Calculated properties

1. LaNi4Si (space group Cmmm, #65): vdW-DF-cx E_f -0.5 eV per atom
2. ordered Sc0.5In0.5N (space group Cm, #8): DFT-r2SCAN E_f -1.0 eV per atom
3. Ag2AuSn4 (space group C2/m, #12): DFT-PBEsol E_f -0.1 eV per atom
4. RaSSrTe (space group R3m, #160): r²SCAN+rVV10 E_f -2.2 eV per atom